| Compound | Space group | Functional | Result |
|---|---|---|---|
| monoclinic Cs6Au2OCl2 | C2/m, #12 | r2SCAN+rVV10 | average Bader volume per Cs atom 39.0 Å^3; average Bader volume per Au atom 50.5 Å^3; average Bader volume per O atom 20.1 Å^3; average Bader volume per Cl atom 38.1 Å^3 |
| monoclinic Co7(TeO3)4Br6 | C2/c, #15 | r2SCAN+U | average Bader volume per Co atom 10.4 Å^3; average Bader volume per Te atom 21.0 Å^3; average Bader volume per Br atom 36.0 Å^3; average Bader volume per O atom 13.6 Å^3 |
| tetragonal Ir3PdGa4 | P4/mmm, #123 | DFT-r2SCAN | average Bader volume per Ir atom 18.5 Å^3; average Bader volume per Pd atom 15.5 Å^3; average Bader volume per Ga atom 10.3 Å^3 |
| C40H24CuN6O6 | P-1 | r2SCAN+rVV10 | average Bader volume per N atom 10.6 Å^3; average Bader volume per H atom 6.0 Å^3; average Bader volume per Cu atom 10.0 Å^3; average Bader volume per C atom 11.4 Å^3; average Bader volume per O atom 15.6 Å^3 |
| tetragonal Sr8Sb5S | I-4, #82 | r2SCAN+rVV10 | average Bader volume per Sr atom 21.3 Å^3; average Bader volume per Sb atom 52.9 Å^3; average Bader volume per S atom 40.0 Å^3 |
| La2CuAu | Pmc21 | DFT-r2SCAN | average Bader volume per La atom 25.3 Å^3; average Bader volume per Cu atom 24.1 Å^3; average Bader volume per Au atom 30.8 Å^3 |
| orthorhombic Sc3Pt4Al4 | Immm, #71 | DFT-r2SCAN | average Bader volume per Sc atom 11.2 Å^3; average Bader volume per Pt atom 32.6 Å^3; average Bader volume per Al atom 6.9 Å^3 |
| Ti2Ni2Cu2InGa | P-4m2 | DFT-r2SCAN | average Bader volume per Ti atom 10.1 Å^3; average Bader volume per Ni atom 14.8 Å^3; average Bader volume per Cu atom 13.8 Å^3; average Bader volume per In atom 17.3 Å^3; average Bader volume per Ga atom 13.8 Å^3 |